First-principles data

bare Cu(111) surface, reaction [C4H9S]* + CoCp2 → C5H5* + [C4H9S]Co(C5H5) (CoCp2 = bis(cyclopentadienyl)cobalt) at a full inhibitor layer of butanethiol (bound by BuSH → C4H9S* + ½ H2; 6.1 per nm²), less one molecule per cell,, 1.48 nm² surface unit cell by r2SCAN+rVV10 (remark: an inhibitor lifts off the surface, over an unknown barrier; an unconfirmed saddle) → atoms-in-molecules (AIM) charge of the reacting Cu atom at the transition state 0.08 e, atoms-in-molecules (AIM) charge of the reacting S atom at the transition state -0.46 e, atoms-in-molecules (AIM) charge of the reacting Co atom at the transition state 0.94 e